Computed values

| Compound | Space group | Method | Remark | Undoped conductivity over relaxation time (c, 600 K) [×10¹⁸ per Ω m s] | Undoped conductivity over relaxation time (c, 900 K) [×10¹⁸ per Ω m s] |
|---|---|---|---|---|---|
| tetragonal Ba6Hf5S16 | I4/mmm | r2SCAN + SOC | The undoped crystal's own electrons and holes change the coefficient by 10 μV/K or more up to 10¹⁹ per cm³ at 900 K, and the second set's often at heavier doping and lower temperature too. Those values, of which some even have their sign reversed, hang on the gap, and on giving electrons and holes the same relaxation time. r2SCAN usually makes a gap too narrow. HSE06 gives these bands a gap of 1.32 eV | 1.4e-05 | 0.00063 |